- Cu2Ge(001) slab (P4/nmm, no. 129), 11.9 Å thick film: HSE06 hybrid DFT (remark: doubtful) E_vac − EF 4.64 eV